DFT results

When Zn on Zr's site in ZrO2 [P42/nmc] is calculated with r²SCAN (remark: this charge state isn't settled), the net atomic charge of Zn from Bader analysis, defect charge state +3 is 1.50 e and the net atomic charge of Zn from Bader analysis, defect charge state +1 is 1.44 e.
When CO on Se's site in free-standing monolayer 1T-PtSe2 is calculated with HSE (remark: such values missed their lab check), the E(+/0) - E$_{VBM}$ is 0.22 eV, the E$_{CBM}$ - E(+/0) is 1.76 eV, the (+1/0) transition level referenced to vacuum is -5.91 eV, the E(0/−) - E$_{VBM}$ is 1.30 eV, the E$_{CBM}$ - E(0/−) is 0.68 eV and the (0/-1) transition level referenced to vacuum is -4.84 eV.
When the band of the Si-O stretch of OH bonded to Si (mixed with the motion of the slab's own bonds; 2 modes per cell) at the reacting site after the step O-H* + BCl3 → O-BCl2* + HCl on OH-terminated α-cristobalite SiO$_{2}$(101) with 4.9 single Si-OH groups per nm² (1.6 nm² supercell) is calculated with r²SCAN+rVV10 (remark: such values missed their lab check in r2SCAN+rVV10; the product may have lower forms), the intensity-weighted mean harmonic frequency is 970 cm-1 and the harmonic vibrational frequency upon H-to-D isotopic substitution is 943 cm-1.
We ran r²SCAN+rVV10 on a superlattice of alternating (100) layers of anatase TiO$_{2}$ and HfO$_{2}$ (2 and 2 cation planes in turn, stress-free, space group Pmna) (remark: not checked against measurements; functionals give different space groups) and found that its effective number of neighbours coordinating hafnium is 5.9, its max. Hf displacement from ideal site is 0.04 angstrom and its max. O displacement from ideal site is 0.10 angstrom.
We ran rev-vdW-DF2 on CH$_{3}$CH$_{2}$O on Ir(111) with 2.5 Me-amd nm⁻² preadsorbed (1.61 nm² cell, Me-amd: N,N'-dimethylacetamidinate) and found that its minimum adsorbate–surface O–Ir distance is 2.03 angstrom, its length of the longest C-H bond within the adsorbed species is 1.13 angstrom, its r(C–C) within the adsorbate is 1.52 angstrom and its intramolecular C–O bond length of the adsorbed species is 1.40 angstrom.
When an ordered monolayer of the phosphonic acid C18H39O3P (R-PO(OH)2 → RPO3H* + ½ H2, R = octadecyl) on clean Al(111) (areal density 3.63 nm⁻², 1-molecule supercell) is calculated with rev-vdW-DF2 (remark: this kind of calculation missed its lab check; such changes were mostly too negative; a thicker slab binds a little more weakly), the work function change upon coating is -1.68 eV.
We ran PBE0-D3(BJ)//ωB97X-D3(BJ) on the gas-phase dissociation YCl3(PMe3) → YCl2(PMe3) + Cl (remark: not checked against measurements) and found that its bond dissociation energy at 0 K is 5.72 eV.
When an O atom (neighbours Ga at 1.85 Å (which has 3 O), Ga at 1.85 Å (4 O), In at 2.24 Å (6 O); 2.82 Å from the defect) at interstitial H (charge -1; as H on metal; nearest metals Ga at 1.6 Å, In at 2.0 Å, In at 3.1 Å, In at 3.3 Å and In at 3.4 Å) in amorphous multicomponent oxide with In, Ga and Zn cations in a mole ratio of 4:1:1 is calculated with HSE06 ΔSCF on r²SCAN geometries (remark: not checked against measurements; a learned potential made the glass; usually not the lowest form at this charge; includes a lasting rearrangement of the glass; without the cell's charged background, about 0.2 eV higher per unit of positive charge), the ΔE$_{B}$(O 1s) with respect to the pristine-film O average is 0.70 eV.
When an In atom (bonded to 6 O; 3.20 Å from the defect) at an O vacancy with one H 2.9 Å away (charge -1; as H on metal; the missing O was bonded to 4 Zn; the metals nearest to the vacant site are Zn at 1.5 Å, Zn at 1.6 Å, Zn at 1.8 Å, Zn at 2.3 Å and Zn at 3.2 Å) in a-InZnO (In:Zn = 1:2) is calculated with HSE06 on r²SCAN geometries (remark: such values missed their lab check, which had only other elements; a learned potential made the glass; it may ionize in a larger cell; metals trap two of the electrons, and in HSE06 such forms are almost never as stable as charge +1), the C_Q (e²qQ/h) of ¹¹⁵In is 159 MHz.
When the Nb(CH$_{3}$)$_{3}$Cl$_{2}$* → Nb(CH$_{2}$)(CH$_{3}$)$_{2}$Cl$_{2}$* + H* step on Si-terminated NbSi$_{2}$(10$\bar{1}$2) at a CH$_{3}$ precoverage of 6.5 nm⁻² (1.53 nm² surface supercell) is calculated with optB88-vdW//rev-vdW-DF2 (remark: the same calculation in rev-vdW-DF2 missed its lab check on clean surfaces' barriers; the barrier may be far too high, as the path may not begin at the reactant's lowest pose; the saddle has no imaginary mode on a rigid slab; the surface itself rearranges; the layer rearranges into a higher form than its reference, and a lower one may exist; may include a further rebuilding of the surface; it binds differently on the clean surface), the TS energy shift, covered minus clean surface, gas-referenced is 1.53 eV.
We ran optB88-vdW//rev-vdW-DF2 on PtOCp adsorbed on Pt(111) (remark: the same calculation in rev-vdW-DF2 missed its lab check; an adsorbate's ring lies on the surface, and has nearly left its metal) and found that its ΔE$_{f}$ [Pt(s), CH$_{4}$(g), H$_{2}$O(g), H$_{2}$(g) reference] is 6.44 eV.
We ran B3LYP-D4/C-PCM on the aqueous cleavage of the Si-H bond of Si-H at a corner of a ten-atom cage cut from silicon and capped with H, as on a (111) face (a cluster model of silicon) by HF2⁻ with NH4⁺ (3 further explicit waters, etchant at 1 mol/L, its parts already together, direct path with no adduct) (remark: this method missed its lab check) and found that its increase in Gibbs energy at 25 °C across the pair of points setting the barrier in ωB97M-V is 146.5 kJ/mol.
We ran GGA-PBEsol on Ge migration by the interstitial mechanism in BN [F-43m] (path: the lowest for long-range travel, charge +2) (remark: not checked against measurements) and found that its activation energy for migration is 4.55 eV.
When the vacancy–carbon complex (V$_\text{N}$–C$_\text{N}$) in sinoite (Si$_{2}$N$_{2}$O) (charge +2, atom: N with 4 Si at 1.79 to 2.04 Å, 4.5 Å from the defect) is calculated with r²SCAN, the ground-state Bader charge of N is -2.31 e and the shift in the QTAIM atomic charge of N from its value in the defect-free crystal is 0.00 e.
We ran DD-r²SCAN on a vacancy of Al in rhombohedral LaAlO3 [R-3c] (net spin 1 μB at charge 0 and 0 μB at charge -1) (remark: the same atoms are lower as another defect; one charge is never the lowest (negative U)) and found that its mass-weighted atomic displacement between the relaxed 0 and -1 charge states is 4.40 amu^½ Å and its largest shift in atomic position between the relaxed 0 and -1 charge states is 0.52 angstrom.
When the breaking of the silicon-silicon bond in SiF$_{3}$-SiH$_{2}$OH (a molecular model of silicon) by the OH⁻ ion in water (extra explicit waters: 3, etchant: 1 M, mechanism: associative) is calculated with LC-ωPBE-D3(BJ)/SMD//B3LYP-D4 (remark: this method missed its lab check), the free energy of the product complex with respect to the isolated reactants at 25 °C is -183.2 kJ/mol.